[PBE+D3] monoclinic ordered SnS1.5Se0.5 (space group Cm), (100) biaxial strain, ε = -0.75%: energy relative to the unstrained cell = 1.206 meV/atom, mean in-plane stress, positive in tension = -1.038 GPa